DFT results

| crystal | case | functional | remark | log10 of the zero-point-energy-corrected forward reaction frequency in Hz (s⁻¹) at 125 °C | log10 of the zero-point-energy-corrected forward reaction frequency in Hz (s⁻¹) at 400 °C | log10(k_rev/s⁻¹) with zero-point energy correction at 125 °C | log10(k_rev/s⁻¹) with zero-point energy correction at 400 °C |
|---|---|---|---|---|---|---|---|
| an N vacancy near the interface of Si3N4 on the polar faces of GaN | 3.4 Å into the amorphous Si3N4 from interface 1, the Ga face, (0001), of GaN against Si3N4, total charge +1, reaction: the N vacancy + H2 → 2 H on its cations | HSE06 + transition-state theory with a kT/h prefactor | one path at one site in one model; not checked against measurements | 3.5 | 7.6 | -7.6 | 1.0 |